Simulation summary

PBEsol predicts that cubic lead titanium oxide (Pmmm initial structure) has an energy relative to the P4mm structure of 18.23 meV/atom.